DFT results

| Crystal | Space group | System | Theory | Result |
|---|---|---|---|---|
| rock-salt lead telluride | - | +2.4% biaxial strain parallel to (111), zero out-of-plane strain | LDA | E(ε) − E(0) 11.80 meV atom⁻¹; avg. in-plane stress (+ = tension) 2.319 GPa |
| rock-salt ErSb | Fm-3m | +1% biaxial strain in the (111) plane | SevenNet-l3i5 (machine-learned potential) | E(ε) − E(0) 1.299 meV atom⁻¹; avg. in-plane stress (+ = tension) 0.717 GPa |
| wurtzite GaAs | P63mc | -3% biaxial strain in the (0001) plane | PBE | E(ε) − E(0) 22.02 meV atom⁻¹; avg. in-plane stress (+ = tension) -5.097 GPa |
| Mo2Pt4NiSi5 | Pm | +1% uniaxial strain along [001] | PET-OMat-S (machine-learned potential) | E(ε) − E(0) 0.877 meV atom⁻¹; uniaxial stress (+ tensile, − compressive) 1.827 GPa |
| N-phase sodium niobate | - | under biaxial strain of +1.6% in the (0001) plane | PET-OMat-S (machine-learned potential) | E(ε) − E(0) 4.218 meV atom⁻¹; avg. in-plane stress (+ = tension) 3.201 GPa |
| ordered W₀.₂₅Mo₀.₇₅Si₂ | C2/m, #12 | under biaxial strain of +1.6% in the (001) plane | SevenNet-l3i5 (machine-learned potential) | E(ε) − E(0) 6.368 meV atom⁻¹; avg. in-plane stress (+ = tension) 4.567 GPa |
| ordered In₀.₂₅Ga₀.₇₅P | R3m, #160 | under biaxial strain of +2.4% in the (112̄0) plane | GFN1-xTB (tight binding) | E(ε) − E(0) 11.54 meV atom⁻¹; avg. in-plane stress (+ = tension) 3.242 GPa |
| ordered In₀.₆Al₀.₄As | Cm, #8 | under biaxial strain of -1.5% in the (001) plane | r²SCAN | E(ε) − E(0) 4.250 meV atom⁻¹; avg. in-plane stress (+ = tension) -1.741 GPa |